Simulation summary

As2Te2S [R-3m], (10-17) surface, ending in Te over As, from the bulk band edges | r²SCAN+rVV10 | electron affinity: 4.42 eV